## Au7In6Sn2 (R3), Ge substituting for In (11-fold site), 1 in 12
PBEsol results
substitution energy: 0.26 eV

## Ca2MnI6, S substituting for I in a sheet, 1 in 24
PBEsol results
substitution energy: 0.97 eV

## Sn$_6$SiO$_8$ (F$\bar{4}$3m, no. 216), Bi$_\text{Si}$ defect, 1 in 4
r2SCAN+rVV10 results
remark: doubtful: the cell's symmetry or starting geometry may have kept it from a lower structure
substitution energy: 6.97 eV

## Cu2SiSe3 (Imm2), Sb substituting for Se (next to 3 Cu and 1 Si), 1 in 15
LDA results
remark: doubtful: it includes the strain energy of another functional's geometry
substitution energy: 1.60 eV

## Ti$_4$MoC$_5$ (R$\bar{3}$m, no. 166), N$_\text{C}$ defect (site 1 of 3), 1 in 20
BEEF-vdW results
remark: doubtful: it includes the strain energy of another functional's geometry
substitution energy: -1.77 eV

## InSiS$_3$ (P$\bar{3}$1m, no. 162), Sb$_\text{Si}$ defect, 1 in 6
PET-OMat-S+D3(BJ) (machine-learned potential) results
substitution energy: 2.05 eV

## Be$_2$ZnTe$_3$ (Cc, no. 9), Ag$_\text{Zn}$ defect, 1 in 6
r2SCAN+SOC results
remark: doubtful: it includes the strain energy of another functional's geometry
substitution energy: 1.51 eV

## ScCoIn$_5$ (P4/mmm, no. 123), Fe$_\text{Co}$ defect, 1 in 4
PET-OMat-S (machine-learned potential) results
substitution energy: 0.54 eV

## BaSnO$_3$ (barium stannate) (Imma, no. 74), Rb$_\text{Ba}$ defect, 1 in 6
optB86b-vdW results
remark: doubtful: it includes the strain energy of another functional's geometry
substitution energy: 4.65 eV

## V$_3$Mo$_4$ (R$\bar{3}$, no. 148), Fe$_\text{Mo}$ defect (next to 2 Mo and 6 V), 1 in 16
SevenNet-l3i5 (machine-learned potential) results
substitution energy: 0.06 eV

## Hf4SbAs2P (P-6m2), Ag substituting for Sb, 1 in 4
HSE06 results
substitution energy: 2.25 eV

## Sn$_5$Ge$_7$ (P3, no. 143), P$_\text{Ge}$ defect (next to 1 Ge and 3 Sn), 1 in 21
MACE-MPA-0 (machine-learned potential) results
substitution energy: -0.11 eV

## InGa5Al2As8 (R3m), Si substituting for Al (site 1 of 2), 1 in 6
r2SCAN results
remark: doubtful
substitution energy: 2.12 eV

## InSbTe2, S substituting for Te (5-fold site) in a sheet, 1 in 16
SevenNet-0 (machine-learned potential) results
substitution energy: -0.26 eV

## Ca$_2$Ni$_3$AgSb$_4$ (P$\bar{4}$m2, no. 115), Pt$_\text{Ag}$ defect, 1 in 4
PBEsol results
substitution energy: -0.90 eV

## MgPb3Sn2S6 (P3m1), Ge substituting for Pb (site 1 of 3), 1 in 9
LDA results
remark: doubtful: it includes the strain energy of another functional's geometry
substitution energy: 0.95 eV

## NaBa$_2$Ta$_3$O$_9$ (P$\bar{3}$m1, no. 164), N$_\text{O}$ defect (4-fold site), 1 in 18
PBEsol results
substitution energy: 2.52 eV

## Hf$_2$Ta$_4$C$_5$ (C2/m, no. 12), B$_\text{C}$ defect (next to 6 Hf), 1 in 15
PET-OMAD-S (machine-learned potential) results
substitution energy: 0.66 eV

## HfPd$_6$Al (P4/mmm, no. 123), Ni$_\text{Pd}$ defect (next to 4 Hf and 8 Pd), 1 in 24
BEEF-vdW results
remark: doubtful: it includes the strain energy of another functional's geometry
substitution energy: 0.52 eV

## Y2Al3Si2 (C2/m), Ta substituting for Y, 1 in 8
mBEEF results
remark: doubtful: it includes the strain energy of another functional's geometry
substitution energy: 2.26 eV

## ScIn$_2$CrO$_6$ (R3, no. 146), Sn$_\text{In}$ defect (site 2 of 2), 1 in 8
r2SCAN+rVV10 results
remark: doubtful: it includes the strain energy of another functional's geometry
substitution energy: 1.66 eV

## FeIr$_2$Pt (I$\bar{4}$m2, no. 119), Mn$_\text{Fe}$ defect, 1 in 8
r2SCAN+rVV10 results
remark: doubtful: it includes the strain energy of another functional's geometry
substitution energy: -0.61 eV

## SrPt$_4$Ge$_{12}$ (Im$\bar{3}$, no. 204), Si$_\text{Ge}$ defect, 1 in 24
HSE06 results
substitution energy: -0.07 eV

## In$_5$GaAs$_2$Sb$_4$ (Cm, no. 8), Ti$_\text{In}$ defect (site 2 of 5), 1 in 15
AM05 results
remark: doubtful: it includes the strain energy of another functional's geometry
substitution energy: 0.73 eV

## CaRhIn$_4$ (Pmma, no. 51), Pb$_\text{In}$ defect (next to 2 Ca, 8 In and 2 Rh), 1 in 16
r2SCAN results
remark: doubtful
substitution energy: 0.45 eV

## CsBiO$_2$ (C2/c, no. 15), Sb$_\text{Bi}$ defect, 1 in 8
MACE-MPA-0 (machine-learned potential) results
substitution energy: -0.68 eV

## CdZn$_5$Se$_4$Te$_2$ (Cm, no. 8), Hg$_\text{Zn}$ defect (site 5 of 5), 1 in 15
r2SCAN results
substitution energy: 1.13 eV

## BeZn4S5 (I-4m2), Cu substituting for Zn (site 2 of 2), 1 in 20
MACE-MPA-0 (machine-learned potential) results
substitution energy: 1.28 eV

## LaFeIn$_5$ (P4/mmm, no. 123), Pb$_\text{In}$ defect (12-fold site), 1 in 20
MACE-MPA-0 (machine-learned potential) results
remark: not the ground state
substitution energy: 0.18 eV

## In3SbTe6 (P21/m), Sn substituting for Sb, 1 in 4
HSE06+D3(BJ) results
substitution energy: -0.26 eV

## W$_2$TiMoTe$_8$ (Pmm2, no. 25), In$_\text{Ti}$ defect, 1 in 4
PET-MAD-S 1.6 (machine-learned potential) results
remark: doubtful: it includes the strain energy of another functional's geometry
substitution energy: 3.06 eV

## fluorite-type mercuric fluoride, Zn$_\text{Hg}$ defect, 1 in 16
r2SCAN results
substitution energy: -2.45 eV